First-principles data

* stepped Si(001)-(2×1) with rebonded SB steps, Cl-terminated except at the reaction site, reaction Cl* + H* → HCl(g) (recombinative desorption) at two neighbouring rebonded atoms at a step's foot (Ge-Cl and Ge-H), 4.73 nm² cell: HSE06-D3(BJ)//r2SCAN+rVV10 (remark: r2SCAN+rVV10 missed its lab check on barriers; a state with two lone dangling bonds may have a lower, spin-polarized form; the saddle may be that of another motion) forward reaction barrier, E$_a$,fwd 1.88 eV, backward barrier from the adsorbed products 0.05 eV, effective energy barrier including the desorption step (largest climb from any state to any later state) 2.32 eV
* amorphous In-Ga-Zn-O (In:Ga:Zn = 3:1:1), O atom (bonded to 1 In and 2 Ga at 1.83 to 2.16 Å), defect-free, quenched sample 1: HSE06 on r2SCAN geometries (remark: such values missed their lab check; a learned potential made the glass) ¹⁷O quadrupolar coupling constant C_Q 5.46 MHz
* CH3N(CH3)CH2CHNCH3 adsorbed on Ni/Si-terminated NiSi(111): detailed balance with unit sticking on r2SCAN+rVV10//rev-vdW-DF2 (remark: the same calculation in rev-vdW-DF2 missed its lab check on binding energies) log10 k$_{des}$ (s⁻¹) at 200 °C -12.0, log10 k$_{des}$ (s⁻¹) at 300 °C -6.4, log10 k$_{des}$ (s⁻¹) at 400 °C -2.5
* pseudomorphic rhenium on a bare ZrN (100) surface: r2SCAN+rVV10 (remark: this method missed its lab check on wetting) layer 1 addition energy per atom, relative to the equilibrium bulk metal (negative: wets) 2.84 eV, energy per atom to add ML 2, referenced to strain-free bulk metal -1.02 eV, energy per atom to add ML 3, referenced to strain-free bulk metal 0.53 eV, surface energy change Δγ at 1 ML, with the film metal referenced to its bulk 4.34 J/m2, energy released per atom on forming the first monolayer from free gas-phase atoms (positive if exothermic) 5.12 eV